Simulation summary

With DFT (r2SCAN), we obtain for brittle cleavage parallel to the (100) crystallographic plane of TiSi2 (Cmcm, No. 63) (C49 structure, axes a < c < b, cut through an atomic plane whose atoms are split between the two faces, 1 Ti + 1 Si per cell outermost on one face and 1 Ti + 3 Si per cell on the other) (remark: r2SCAN probably overstates the clean faces' magnetism; this cut was chosen for its relaxed work, and a flat one may break fewer bonds) an unrelaxed E_sep (opening δ = 1.4 Å) of 3.185 J m-2, an unrelaxed E_sep (opening δ = 1.9 Å) of 3.770 J m-2, an unrelaxed E_sep (opening δ = 2.6 Å) of 4.141 J m-2, an unrelaxed E_sep (opening δ = 3.6 Å) of 4.388 J m-2 and an ideal work of separation (rigid, fully separated) of 4.508 J m-2.